Y2Ir4RhB4 (space group Fmmm)
functional: DFT-LDA
remark: doubtful: it includes the strain energy of another functional's geometry
ΔE_f: -0.74 eV/atom

Co2In3AgCu4 (space group Amm2)
functional: DFT (PBEsol)
mean nearest-neighbour (NN) distance of indium for a coordination number of 12: 2.943 Å

TaPd(110) slab (space group P4/nmm), 7.0 Å slab
functional: PBEsol+DMFT
calculated electronic band gap: 0.00 eV

Cr4AuGaC2 (space group P-6m2), Se dopant on a C site, 1 in every 8 substituted
functional: r²SCAN+rVV10
spin polarisation in the vicinity of the Fermi level: 21.16 %
cell spin magnetic moment: 29.36 μB
largest atomic spin magnetic moment: 2.820 μB